Computed values

When the initial uptake of triethylaluminium after the inhibitor aniline (100 Pa; a full layer wherever it stays) on clean ruthenium (0001) versus OH-terminated amorphous SiO₂ (4.1 OH/nm²) (precursor gas at 10 Pa) is calculated with transition-state theory on rev-vdW-DF2//r²SCAN+rVV10 (no better than guessing on published processes) (remark: this method missed its lab check on sticking probabilities; first steps on ideal surfaces, not a film's selectivity; one patch of a glass that a learned potential made; the limits are for a further step that takes 1 s or no time; the slab has a lower form; this approach missed its lab check on selectivity; uptake on Ru(0001) is rough), the lower bound on log10(r_uptake on Ru(0001) / r_uptake on SiO₂) at 350 °C is -1.8 and the upper limit of log10(R_Ru(0001)/R_SiO₂) for uptake at 350 °C is 0.1.